indium gallium zinc oxide (ZnInGaO₄) (R3m), point defect B_{In}, ordered structural model, charge-neutral, boron displaced from the lattice site on relaxation, like an interstitial with an adjacent vacancy by DFT (PBEsol) (remark: its small supercell probably lowers the symmetry) => boron–oxygen separation (3 closest O atoms neighbouring B or its initial position) 1.43 Å, B–O stretching force constant for the 3 nearest O atoms among the neighbors of B and of its initial site 15.2 eV/Å², B–O distance (4th to 5th nearest O among the neighbors of B and of its initial site) 2.99 Å, B–O stretching force constant for the 4th to 5th nearest O among the neighbors of B and of its initial site -0.9 eV/Å², d(B–O) for the 6th closest O atom among the neighbours of B and of its initial site 3.00 Å, longitudinal spring constant between boron and its 6th nearest oxygen atom among the neighbors of its relaxed and initial positions -0.8 eV/Å²
alpha-Ga2O3 (R-3c), B on Ga's site, neutral, B relaxed off the site by DFT (PBEsol) => boron–oxygen separation (3 closest O atoms neighbouring B or its initial position) 1.42 Å, B–O stretching force constant for the 3 nearest O atoms among the neighbors of B and of its initial site 16.8 eV/Å², B–O distance (4th to 6th nearest O among the neighbors of B and of its initial site) 2.85 Å, B–O stretching force constant for the 4th to 6th nearest O among the neighbors of B and of its initial site -0.9 eV/Å²